1. a free-standing (-111) film of 6 cation layers cut from monoclinic (P21/c) Hf0.5Zr0.5O2, Hf and Zr in alternate planes, bare, doped with 2 In for Hf and 1 O vacancy per 44 Å² cell, dopants in the second cation layer: r2SCAN+rVV10 (remark: not checked against measurements; includes a move of the O vacancy to the surface) mean change on doping in the bond vectors of cation layer 1 (counted from the face near the dopants) 0.81 Å, mean change on doping in the bond vectors of cation layer 2 (counted from the face near the dopants) 0.37 Å, mean change on doping in the bond vectors of cation layer 3 (counted from the face near the dopants) 0.16 Å, mean change on doping in the bond vectors of cation layer 4 (counted from the face near the dopants) 0.08 Å, mean change on doping in the bond vectors of cation layer 5 (counted from the face near the dopants) 0.04 Å, mean change on doping in the bond vectors of cation layer 6 (counted from the face near the dopants) 0.02 Å